First-principles data

| Compound | Space group | Method | Computed width of the largest electronic gap close to E_F [eV] | Computed E_gap (HOMO-LUMO) [eV] |
|---|---|---|---|---|
| Cd₅ZnS₂Se₄ | Cm, #8 | HSE06 hybrid DFT | 1.772 | 1.772 |